Simulation summary

Formula & Symmetry & Theory & Result \\
\hline
Hf$_{2}$Be$_{17}$ & P6$_{3}$/mmc & r2SCAN meta-GGA & Hf 5d projected DOS at the Fermi level (states/eV per Hf atom) 0.38 \\
Na$_{2}$ThNpN$_{4}$ & P2/m & r2SCAN meta-GGA & b-axis electron effective mass 0.84 m0; m$_{e}$* at 4° from c 1.4 m0; conduction-band effective mass 4° off the bc-plane normal 8.9 m0 \\
Ba$_{2}$RhOF$_{6}$ & Cc & r2SCAN meta-GGA & bulk-to-shear modulus ratio 2.17; v$_{l}$ 4.41 km/s; S-wave velocity V$_{S}$ 2.36 km/s; Debye sound velocity v$_{D}$ 2.63 km/s; θ$_{Debye}$ 315 K; lower limit of lattice thermal conductivity 0.82 W/(m K) \\
Cs$_{2}$LiCr(CN)$_{6}$ & P2$_{1}$/c & r2SCAN meta-GGA & ⟨V$_{Bader}$⟩(Cs) 40.9 Å^3; ⟨V$_{Bader}$⟩(Li) 3.3 Å^3; ⟨V$_{Bader}$⟩(Cr) 8.2 Å^3; ⟨V$_{Bader}$⟩(C) 12.6 Å^3; ⟨V$_{Bader}$⟩(N) 22.3 Å^3 \\
Ti$_{2}$Zn$_{2}$GaAl & P$\bar{6}$m2 & r2SCAN meta-GGA & nearest-neighbour bond length d(Zn–Al) 2.44 angstrom; nearest-neighbour bond length d(Zn–Ga) 2.44 angstrom; nearest-neighbour bond length d(Ti–Zn) 2.84 angstrom \\
NiAs-type MoN & P6$_{3}$/mmc & r2SCAN meta-GGA & Mo 4d orbital occupancy per atom 4.5; centroid of the occupied Mo 4d PDOS (E$_{F}$ = 0) -4.00 eV; N 2p orbital occupancy per atom 4.0; centroid of the occupied N 2p PDOS (E$_{F}$ = 0) -5.97 eV \\
In15GaBi4 & P4/mmm & r2SCAN+rVV10 & total DOS at the Fermi energy calculated with SOC 0.44 per eV per atom \\
BaCuZnGa & R3m & r2SCAN meta-GGA & calculated E$_{gap}$ 0.00 eV \\
C18H16CoN14O2 & P-1 & r2SCAN+rVV10 & magnitude of e²qQ/h at the O site 8.56 MHz; highest O NQR frequency 2.36 MHz \\
Y3Ag2Sn4 & C2/m & r2SCAN meta-GGA & ε$_{1}$ at 633 nm 5.6; imaginary part of the dielectric function at 633 nm 22 \\
C$_{14}$H$_{10}$O$_{4}$Sn & P$\bar{1}$ & r2SCAN+rVV10 & C 2p orbital occupancy per atom 2.8; carbon 2p band centre (filled states only, valence band top at zero) -5.46 eV; O 2p orbital occupancy per atom 4.7; oxygen 2p band centre (filled states only, valence band top at zero) -4.04 eV \\
MnPd$_{14}$Bi & P4/mmm & r2SCAN meta-GGA & absolute local spin moment on Mn including SOC 4.26 Bohr magnetons; spin contribution to the total magnetic moment with SOC 5.93 μB per formula unit \\
NiTcCl6 & P-31m & HSE06 hybrid DFT & calculated smallest valence-to-conduction band separation at the same k-point 3.08 eV \\
Hf$_{3}$NiCu$_{2}$Al$_{3}$ & P$\bar{6}$2m & r2SCAN meta-GGA & nearest-neighbour bond length d(Cu–Al) 2.49 angstrom; nearest-neighbour bond length d(Ni–Al) 2.52 angstrom; nearest-neighbour bond length d(Hf–Ni) 2.66 angstrom \\
MgPdSi$_{2}$ & P2$_{1}$/m & r2SCAN meta-GGA & ⟨ε$_{2}$^inter⟩ (800–2500 nm) 14 \\
Ba2YV3O8 & Pmmm & r2SCAN+U & average volume per atom 13.1 Å³/atom \\
LiPu$_{3}$Cl$_{8}$ & R$\bar{3}$m & r2SCAN+rVV10 & calculated electronic band gap E$_{g}$ with SOC included 0.00 eV \\
KPuGe$_{2}$Br$_{8}$ & P$\bar{1}$ & r2SCAN+rVV10 & average volume per atom 34.0 Å³/atom \\
LiGdP$_{2}$S$_{6}$ & P$\bar{1}$ & r2SCAN meta-GGA & local magnetic moment on Gd 6.98 Bohr magnetons \\
CaMn2HfO6 & R3 & r2SCAN+U & elastic stiffness constant C$_{11}$ 289 GPa; elastic stiffness constant C$_{12}$ 142 GPa; elastic stiffness constant C$_{13}$ 87.2 GPa; elastic stiffness constant C$_{33}$ 177 GPa; elastic stiffness constant C$_{44}$ 62.3 GPa; elastic stiffness constant C$_{14}$ 5.5 GPa \\
Ni8ZnP2 & P-1 & r2SCAN meta-GGA & Ni 3d orbital occupancy per atom 8.9; centroid of the occupied Ni 3d PDOS (E$_{F}$ = 0) -2.01 eV; Zn 3d orbital occupancy per atom 10; centroid of the occupied Zn 3d PDOS (E$_{F}$ = 0) -7.18 eV; P 3p orbital occupancy per atom 3.8; centroid of the occupied P 3p PDOS (E$_{F}$ = 0) -5.89 eV \\
Sc$_{2}$Co$_{3}$Sn & P6$_{3}$/mmc & r2SCAN meta-GGA & local magnetic moment on Sc -0.35 Bohr magnetons; local magnetic moment on Co 1.71 Bohr magnetons \\
KNa2BiI6 & C2 & r2SCAN+rVV10 & calculated E$_{gap}$ 3.04 eV \\
Ac3Ga5SiO14 & P3 & r2SCAN meta-GGA & nearest-neighbour bond length d(Si–O) 1.62 angstrom; nearest-neighbour bond length d(Ga–O) 1.81 angstrom; nearest-neighbour bond length d(Ac–O) 2.44 angstrom \\
Y$_{2}$Co & C2/m & r2SCAN meta-GGA & avg. Bader charge (Y) 1.06 e; avg. Bader charge (Co) -2.12 e \\
Hf$_{2}$CuGa & Amm2 & r2SCAN meta-GGA & ε$_{1}$ at 633 nm -2.6; imaginary part of the dielectric function at 633 nm 13 \\
ScTiV$_{2}$O$_{6}$ & R3 & r2SCAN+U & energy above hull (E$_{hull}$) 31 meV/atom; crystallographic density D$_{x}$ 4.52 g cm⁻³ \\
La$_{2}$Co$_{4}$InGe$_{3}$ & P$\bar{4}$m2 & r2SCAN meta-GGA & Curie–Weiss θ -434 K \\
MnRh & Cmmm & r2SCAN meta-GGA & absorptive part of the interband relative permittivity at 0.5 eV 67; absorptive part of the interband relative permittivity at 0.75 eV 52; absorptive part of the interband relative permittivity at 1 eV 43; absorptive part of the interband relative permittivity at 1.25 eV 41; absorptive part of the interband relative permittivity at 1.5 eV 44; absorptive part of the interband relative permittivity at 2 eV 34 \\
Mg$_{7}$Ag & I4/mmm & r2SCAN meta-GGA & ⟨V$_{Bader}$⟩(Mg) 16.8 Å^3; ⟨V$_{Bader}$⟩(Ag) 52.9 Å^3 \\
ZnAl$_{2}$S$_{4}$ & I$\bar{4}$ & r2SCAN meta-GGA & energy separation between the two highest valence bands 0.00 eV \\
Na$_{2}$PbUBr$_{8}$ & P2/m & r2SCAN+U & hole effective mass along [101] 0.30 m0; hole effective mass along b 3.8 m0; m$_{h}$* at 3° from [10$\bar{1}$] 44 m0 \\